First-principles data

When tetragonal TiPt2Ag (space group I4/mmm) is calculated with HSE06, the θ_D from elastic constants is 324.9 K.